## low-density a-InGaZnO₄ (ρ = 4.75 g/cm³), O atom (bonded to 1 In, 1 Ga and 2 Zn; 3.47 Å from the defect) at interstitial H (charge +1; as a hydroxyl; nearest metals Zn at 2.4 Å, Ga at 2.5 Å, Ga at 2.6 Å, In at 2.8 Å and In at 3.0 Å)
LAK on r2SCAN geometries results
remark: such values missed their lab check; a learned potential made the glass; includes a lasting rearrangement of the glass
C_Q(¹⁷O): -2.23 MHz